When the aqueous reaction in which HF breaks the Ge-Ge bond of the Ge model cluster Ge(GeH3)(OH)2-GeH3 (6 added explicit waters, c(etchant) = 1 mol/L, direct no-adduct path instead of the lowest path located) is calculated with ωB97M-V/SMD//B3LYP-D4 (remark: this method missed its lab check; ωB97M-V's barriers for Ge and SiGe are far above those from measured etch rates), the Gibbs energy barrier at 25 °C (largest rise from the reactants or any minimum reached first) is 127.2 kJ/mol.

We ran r2SCAN+rVV10 on antipolar orthorhombic (Pbca) ZrO2 with Y on 12.5% of the cation sites and compensating vacancies on 3.12% of the O sites (clamped to the polar phase's (001) plane at 0% biaxial strain, in its own lowest orientation, one quasi-random Zr28Y4O62 cell) and found that its volume per cation site is 34.32 Å³ and its mean in-plane stress (positive if tensile) is -1.2 GPa.

When an isolated Zn adatom on H-terminated Ge(100)-(2×1) (one H per dimer atom) is calculated with transition-state theory on rev-vdW-DF2 with r2SCAN+rVV10's prefactor (remark: the same calculation in r2SCAN+rVV10 missed its lab check on barriers), the rate per path of hopping in the second easiest direction (25 °C) is 1e+11 s⁻¹ and the rate per path of hopping in the second easiest direction (100 °C) is 2.2e+11 s⁻¹.

When substitutional iron on the tin site in rutile stannic oxide (spin-polarized, total moment 4 μB at charge state 0 and 5 μB at charge state -1) is calculated with HSE06 (remark: such values missed their lab check), the emission width at 0 K (electron capture at charge 0) is 0.61 eV.

We ran rev-vdW-DF2 on Ti(0001) with one Ti atom 4.5 Å below the surface replaced by Cu (remark: magnetic, but relaxed without spin) and found that its height of Cu above the clean surface's top atoms is -4.53 Å, its displacement of Cu from the lattice site is 0.01 Å, its distance from Cu to the nearest Ti is 2.79 Å, its Bader charge of Cu is -1.28 e and its largest displacement of a host atom is 0.12 Å.

We ran r²SCAN on a Ga atom (neighbours O at 1.87, 1.88, 1.92, 1.97 and 2.06 Å; nearest metal Ga at 2.87 Å; 2.35 Å from the defect) at interstitial H (charge +1; as a hydroxyl; nearest metals Ga at 2.3 Å, Ga at 2.4 Å, In at 2.8 Å, Ga at 3.0 Å and Ga at 3.0 Å) in non-crystalline In-Ga oxide of metal composition In:Ga = 1:2 (remark: not checked against measurements; a learned potential made the glass; without the cell's charged background, about 0.2 eV higher per unit of positive charge; with the core hole its sign may differ) and found that its initial-state Ga 1s binding-energy shift (relative to its element's mean in the defect-free film) is 0.33 eV and its initial-state Ga 1s binding-energy shift (relative to the same atom without the defect) is 0.46 eV.

When polar orthorhombic (Pca21) ZrO2 ((011) film, biaxial strain ε = -1%, uniform switching, spacer layer becoming polar and polar layer becoming spacer) is calculated with HSE06 on r2SCAN+rVV10 geometries (remark: not checked against measurements), the switching barrier is 38.5 meV per formula unit.

When oxygen-vacancy–hydrogen complex near the interface of an amorphous ZrO2 film on amorphous Al2O3 (at a depth of 5.2 Å in amorphous Al2O3 from interface 1) is calculated with HISS (remark: one site in one model; a metastable level in HSE06; includes a wider rearrangement of the stack; its depth differs with its charge; the same calculation in HSE06 missed its lab check), the transition level above valence band of amorphous ZrO2 (0/-1) is 4.68 eV.

We ran HSE06 on extra O atom at an interstitial site near the amorphous HfO2/amorphous InGa3Zn2O8 interface (0.0 Å from interface 2 on the amorphous HfO2 side, 2 O neighbours at q = +2, 2 Hf, 1 In and 1 Zn neighbours at q = -2) (remark: one site in one model; the defect moves or rebonds away from this site; this method missed its lab check) and found that its isotropic O-17 hyperfine coupling of the atom with the most spin (charge state -1) is -53.3 MHz.

We ran r²SCAN on an In atom (bonded to 5 O; 3.84 Å from the defect) at an O vacancy holding one H (charge +1; as H on metal; the missing O was bonded to 1 In and 2 Zn; nearest metals Zn at 1.8 Å, Zn at 1.9 Å, In at 2.0 Å, In at 3.2 Å and In at 3.7 Å) in non-crystalline In-Zn oxide of metal composition In:Zn = 5:1 (remark: such values missed their lab check, which had only other elements; a learned potential made the glass) and found that its quadrupole coupling C_Q of ¹¹⁵In is 191 MHz and its field-gradient asymmetry η is 0.44.

We ran HSE06 ΔSCF on r2SCAN+rVV10 geometries on a surface O atom (bonded to 2 Hf; accepting an H bond from N; 0.8 Å below the adsorbate-free surface's top heavy atom) beside reacted Sn(NMe2)4 (turned into C8H25N4Sn (with H from the slab, on Hf and O)) on surface-hydroxylated m-HfO2(001) (7.6 OH_br/nm²) (adsorption density 0.95 nm⁻²) (remark: its lab check passed, but had no case like this; other products may be lower) and found that its core-level O 1s binding energy (from the vacuum level of the adsorbate-free surface, calibrated to one measured line) is 534.45 eV and its core-level O 1s binding-energy shift (relative to the substrate's own line) is -0.86 eV.

We ran r²SCAN on V_Ga + H near the interface of Al0.25Ga0.75N strained to the in-plane lattice of GaN(0001) (4.2 Å into the Al0.25Ga0.75N from interface 1, the Ga face, (0001), of GaN against Al0.25Ga0.75N) (remark: one site in one model; the same calculation in HSE06 missed its lab check) and found that its transition level above valence band of GaN (0/-1) is 0.82 eV and its transition level above valence band of GaN (-1/-2) is 1.21 eV.